Calculated properties

| Compound | Symmetry | Method | Bulk modulus [GPa] |
|---|---|---|---|
| Y2CoNiSe6 | R-3 | PET-OMat-S (machine-learned potential) | 82 |